DFT results

We ran RPBE on r²SCAN geometries on Y migration by the vacancy mechanism in IrSi (space group Pnma) (on Ir's site, paired with a vacancy of Ir, axes b < a < c, rich limits set by the pure elements or spontaneous vacancies, ignoring other compounds) (remark: the same calculation in r2SCAN missed its lab check; the whole cell distorts, so it may depend on the cell's size; an upper bound; diffusion in real samples may be far faster) and found that its activation energy of diffusion with equilibrium vacancies, Ir-rich is 3.21 eV and its activation energy of diffusion with equilibrium vacancies, Si-rich is 1.88 eV.
We ran optB86b-vdW on r²SCAN geometries on Sc migration by the vacancy mechanism in Ru2Al3 (space group I4/mmm) (on Al's site, paired with a vacancy of Al, rich limits set by the pure elements or spontaneous vacancies, ignoring other compounds) (remark: the same calculation in r2SCAN missed its lab check; an upper bound; diffusion in real samples may be far faster) and found that its activation energy of diffusion with equilibrium vacancies, Ru-rich is 2.94 eV and its activation energy of diffusion with equilibrium vacancies, Al-rich is 4.06 eV.
When Fe migration by the vacancy mechanism in AuAl2 (space group Fm-3m) (on Al's site, paired with a vacancy of Al, rich limits set by the pure elements or spontaneous vacancies, ignoring other compounds) is calculated with PBEsol on r²SCAN geometries (remark: the same calculation in r2SCAN missed its lab check; a lower path may be missing; diffusion in real samples may be far faster), the activation energy of diffusion with equilibrium vacancies, Au-rich is 2.06 eV and the activation energy of diffusion with equilibrium vacancies, Al-rich is 2.74 eV.
When rhenium diffusion by exchange with a vacancy in HfC (space group Fm3̄m, #225) (at a Hf lattice site with a paired Hf vacancy, rich limits bounded by the pure elements or by spontaneously forming vacancies, no competing compounds included) is calculated with RPBE on r²SCAN geometries (remark: the same calculation in r2SCAN missed its lab check; a lower path may be missing; diffusion in real samples may be far faster), the activation energy of diffusion with equilibrium vacancies, Hf-rich is 11.41 eV and the activation energy of diffusion with equilibrium vacancies, C-rich is 10.29 eV.
When Au migration by the vacancy mechanism in Ta2AlC (space group P63/mmc) (on Al's site, paired with a vacancy of Al) is calculated with RPBE on r²SCAN geometries (remark: the same calculation in r2SCAN missed its lab check; diffusion in real samples may be far faster), the Q with thermal equilibrium vacancies (relative to bulk Al) is 3.41 eV.
When ruthenium diffusion by exchange with a vacancy in AlNi (space group Pm3̄m, #221) (from Ru_Al plus V_Al, ground-state pair has Ru moved to the Ni sublattice, rich-limit chemical potentials from the elements or vanishing vacancy formation energy, competing compounds neglected) is calculated with optB86b-vdW on r²SCAN geometries (remark: the same calculation in r2SCAN missed its lab check; a lower, disordered structure isn't counted; an upper bound; diffusion in real samples may be far faster), the activation energy of diffusion with equilibrium vacancies, Ni-rich is 2.50 eV and the activation energy of diffusion with equilibrium vacancies, Al-rich is 3.57 eV.
We ran optB86b-vdW on r²SCAN geometries on Os migration by the vacancy mechanism in MoN (space group Pnma) (on Mo's site, paired with a vacancy of Mo, axes b < c < a, rich limits set by the pure elements or spontaneous vacancies, ignoring other compounds) (remark: the same calculation in r2SCAN missed its lab check; the perfect host can distort, which makes this less sure; diffusion in real samples may be far faster) and found that its activation energy of diffusion with equilibrium vacancies, Mo-rich is 3.86 eV and its activation energy of diffusion with equilibrium vacancies, N-rich is 2.78 eV.
When antimony diffusion by exchange with a vacancy in TiSi₂ (space group Fddd, #70) (at a Si lattice site with a paired Si vacancy, cell axes ordered a < b < c, rich limits bounded by the pure elements or by spontaneously forming vacancies, no competing compounds included) is calculated with optB86b-vdW on r²SCAN geometries (remark: the same calculation in r2SCAN missed its lab check; diffusion in real samples may be far faster), the activation energy of diffusion with equilibrium vacancies, Ti-rich is 2.11 eV and the activation energy of diffusion with equilibrium vacancies, Si-rich is 2.94 eV.
We ran DFT (r2SCAN) on Hf migration by the vacancy mechanism in Ti3SiC2 (space group P63/mmc) (on Si's site, paired with a vacancy of Si) (remark: this method missed its lab check; diffusion in real samples may be far faster) and found that its Q with thermal equilibrium vacancies (relative to bulk Si) is 3.21 eV.
We ran PBEsol on r²SCAN geometries on beryllium diffusion by exchange with a vacancy in TiC (space group Fm3̄m, #225) (at a Ti lattice site with a paired Ti vacancy, rich limits bounded by the pure elements or by spontaneously forming vacancies, no competing compounds included) (remark: the same calculation in r2SCAN missed its lab check; a lower path may be missing; may be too low, as another hop didn't converge; diffusion in real samples may be far faster) and found that its activation energy of diffusion with equilibrium vacancies, Ti-rich is 8.25 eV and its activation energy of diffusion with equilibrium vacancies, C-rich is 7.58 eV.
We ran DFT (r2SCAN) on hafnium diffusion by exchange with a vacancy in AlSc (space group Pm3̄m, #221) (at a Sc lattice site with a paired Sc vacancy, rich limits bounded by the pure elements or by spontaneously forming vacancies, no competing compounds included) (remark: this method missed its lab check; the whole cell distorts, so it may depend on the cell's size; diffusion in real samples may be far faster) and found that its activation energy of diffusion with equilibrium vacancies, Sc-rich is 2.91 eV and its activation energy of diffusion with equilibrium vacancies, Al-rich is 1.93 eV.
We ran optB86b-vdW on r²SCAN geometries on Y migration by the vacancy mechanism in V2N (space group P-31m) (on V's site, paired with a vacancy of V, rich limits set by the pure elements or spontaneous vacancies, ignoring other compounds) (remark: the same calculation in r2SCAN missed its lab check; diffusion in real samples may be far faster) and found that its activation energy of diffusion with equilibrium vacancies, V-rich is 4.98 eV and its activation energy of diffusion with equilibrium vacancies, N-rich is 3.34 eV.
We ran RPBE on r²SCAN geometries on tantalum diffusion by exchange with a vacancy in AlOs (space group Pm3̄m, #221) (from Ta_Os plus V_Os, ground-state pair has Ta moved to the Al sublattice, rich-limit chemical potentials from the elements or vanishing vacancy formation energy, competing compounds neglected) (remark: the same calculation in r2SCAN missed its lab check; an upper bound; diffusion in real samples may be far faster) and found that its activation energy of diffusion with equilibrium vacancies, Os-rich is 3.72 eV and its activation energy of diffusion with equilibrium vacancies, Al-rich is 2.99 eV.
When cadmium diffusion by exchange with a vacancy in W (space group Pm3̄n, #223) (on the W sublattice, in a pair with one W vacancy) is calculated with optB86b-vdW on r²SCAN geometries (remark: the same calculation in r2SCAN missed its lab check on differences between solutes), the Ea for diffusion, equilibrium cv is 6.07 eV and the diffusion activation energy at constant vacancy concentration is 2.46 eV.
We ran PBEsol on r²SCAN geometries on Ca migration by the vacancy mechanism in Ta2N (space group P-31m) (on Ta's site, paired with a vacancy of Ta, rich limits set by the pure elements or spontaneous vacancies, ignoring other compounds) (remark: the same calculation in r2SCAN missed its lab check; diffusion in real samples may be far faster) and found that its activation energy of diffusion with equilibrium vacancies, Ta-rich is 6.44 eV and its activation energy of diffusion with equilibrium vacancies, N-rich is 4.86 eV.
When bismuth diffusion by exchange with a vacancy in Ir (space group Fm3̄m, #225) (on the Ir sublattice, in a pair with one Ir vacancy) is calculated with RPBE on r²SCAN geometries (remark: the same calculation in r2SCAN missed its lab check on differences between solutes), the Ea for diffusion, equilibrium cv is 3.16 eV and the diffusion activation energy at constant vacancy concentration is 1.68 eV.
We ran optB86b-vdW on r²SCAN geometries on beryllium diffusion by exchange with a vacancy in Ru (space group P6₃/mmc, #194) (on the Ru sublattice, in a pair with one Ru vacancy) (remark: the same calculation in r2SCAN missed its lab check on differences between solutes) and found that its Ea for diffusion, equilibrium cv is 4.33 eV and its diffusion activation energy at constant vacancy concentration is 1.40 eV.
When iridium diffusion by exchange with a vacancy in HfB₂ (space group P6/mmm, #191) (at a Hf lattice site with a paired Hf vacancy, rich limits bounded by the pure elements or by spontaneously forming vacancies, no competing compounds included) is calculated with DFT (r2SCAN) (remark: this method missed its lab check; may not be converged with the cell's size; diffusion in real samples may be far faster), the activation energy of diffusion with equilibrium vacancies, Hf-rich is 9.10 eV and the activation energy of diffusion with equilibrium vacancies, B-rich is 5.89 eV.
When Mg migration by the vacancy mechanism in Ni3Si (space group Pm-3m) (on Ni's site, paired with a vacancy of Ni, rich limits set by the pure elements or spontaneous vacancies, ignoring other compounds) is calculated with PBEsol on r²SCAN geometries (remark: the same calculation in r2SCAN missed its lab check; an upper bound; diffusion in real samples may be far faster), the activation energy of diffusion with equilibrium vacancies, Ni-rich is 2.68 eV and the activation energy of diffusion with equilibrium vacancies, Si-rich is 1.97 eV.
When osmium diffusion by exchange with a vacancy in Ti (space group P6₃/mmc, #194) (on the Ti sublattice, in a pair with one Ti vacancy) is calculated with DFT (r2SCAN) (remark: this method missed its lab check on differences between solutes; a lower path may be missing), the Ea for diffusion, equilibrium cv is 2.99 eV and the diffusion activation energy at constant vacancy concentration is 0.65 eV.
When silver diffusion by exchange with a vacancy in RhSi (space group Pnma, #62) (substitutional on the Rh site, paired with a Rh vacancy, b < a < c setting, chemical potentials limited by the elemental phases or spontaneous vacancy formation, competing compounds neglected) is calculated with optB86b-vdW on r²SCAN geometries (remark: the same calculation in r2SCAN missed its lab check; an upper bound; diffusion in real samples may be far faster), the activation energy of diffusion with equilibrium vacancies, Rh-rich is 5.39 eV and the activation energy of diffusion with equilibrium vacancies, Si-rich is 3.82 eV.
We ran RPBE on r²SCAN geometries on antimony diffusion by exchange with a vacancy in AlV₂C (space group P6₃/mmc, #194) (on the Al sublattice, in a pair with one Al vacancy) (remark: the same calculation in r2SCAN missed its lab check; diffusion in real samples may be far faster) and found that its Q with thermal equilibrium vacancies (relative to bulk Al) is 2.98 eV.
When hafnium diffusion by exchange with a vacancy in TiRu (space group Pm3̄m, #221) (from Hf_Ru plus V_Ru, ground-state pair has Hf moved to the Ti sublattice, rich-limit chemical potentials from the elements or vanishing vacancy formation energy, competing compounds neglected) is calculated with optB86b-vdW on r²SCAN geometries (remark: the same calculation in r2SCAN missed its lab check; a structure wasn't relaxed in its final electronic state; may not be converged with the cell's size; an upper bound; diffusion in real samples may be far faster), the activation energy of diffusion with equilibrium vacancies, Ru-rich is 6.30 eV and the activation energy of diffusion with equilibrium vacancies, Ti-rich is 4.77 eV.
When manganese diffusion by exchange with a vacancy in MoP (space group P6̄m2, #187) (at a P lattice site with a paired P vacancy, rich limits bounded by the pure elements or by spontaneously forming vacancies, no competing compounds included) is calculated with optB86b-vdW on r²SCAN geometries (remark: the same calculation in r2SCAN missed its lab check; an upper bound; diffusion in real samples may be far faster), the activation energy of diffusion with equilibrium vacancies, Mo-rich is 3.55 eV and the activation energy of diffusion with equilibrium vacancies, P-rich is 4.92 eV.